monoclinic KGaSiS4 in C2; DFT (r2SCAN) (remark: doubtful); average electron effective mass: 1.11 m_e
monoclinic Co3Cu7 in Cm; hybrid DFT (HSE06); DOS within ~0.2 eV of EF: 0.280 states/eV per atom; spin polarization near EF: -14.65 %; maximum spin magnetic moment on a single atom: 2.111 Bohr magnetons
Ba2YAgO4 in P4/mmm, at 20 GPa; hybrid DFT (HSE06); computed minimum direct band gap: 2.626 eV
rhombohedral RbPrSe2 in R-3m, at 1.5 GPa; hybrid DFT (HSE06); computed band gap Eg: 0.0 eV
trigonal H8TiAs2F6 in P-3m1; HSE06+D3; atomic volume: 12 A^3/atom
tetragonal CaCdMo2O8 in I-4, keeping the SrCaMo2O8 lattice; SCAN; threshold energy for strong absorption (10 per micrometer): 4.104 eV; R at 589 nm: 15.16 %; 589 nm refractive index: 2.275; optical extinction coefficient at a wavelength of 589 nm: 0.000; 193 nm refractive index: 2.330; optical extinction coefficient at a wavelength of 193 nm: 0.710
cubic TbPtBi in F-43m, keeping the TbPtSb lattice; DFT-PBEsol; DOS within ~0.2 eV of EF: 2.704 states/eV per atom; average Fermi velocity: 0.365 10⁵ m/s; spin polarization near EF: -97.60 %; maximum spin magnetic moment on a single atom: 5.794 Bohr magnetons
orthorhombic copper indium diselenide in Cmmm, ordered, space group P2/m, 67% unlike pairs; vdW-DF-C09; computed band gap Eg: 0.0 eV [experimental value: CuInSe2 (chalcopyrite, I-42d): band gap = 1.04 eV (300 K)]
Ni5Al6 in Immm; PET-OMat-S (machine-learned potential); minimum optical phonon frequency ω_min at the Γ point (imaginary modes negative): 135.3 cm⁻¹
trigonal HgSbAs in P3m1; DFT (r2SCAN); Debye temperature from elastic constants: 124.5 K
trigonal PbMn2SeTe2 in P3m1; DFT-PBEsol (remark: not the ground state); atomic volume: 32 A^3/atom
hexagonal ScAgO2 in P63/mmc; r²SCAN-L; hole effective mass (harmonic mean over directions): 1.861 m_e
rhombohedral CrHgO2 in R-3m, keeping the CrZnO2 lattice; TM; DOS within ~0.2 eV of EF: 0.305 states/eV per atom; average Fermi velocity: 3.610 10⁵ m/s; spin polarization near EF: 59.51 %; maximum spin magnetic moment on a single atom: 2.609 Bohr magnetons
trigonal SrBi2O6 in P-31m; SevenNet-0 (machine-learned potential); formation energy per atom: -1.4 eV/atom
trigonal LaYCN2O2 in P3m1; MS-B86bl (remark: doubtful: the cell isn't fully relaxed); hole effective mass (harmonic mean over directions): 2.380 m_e
cubic Pd2CuSn in Fm-3m, at 4 GPa; DFT (r2SCAN); DOS within ~0.2 eV of EF: 0.353 states/eV per atom; average Fermi velocity: 9.927 10⁵ m/s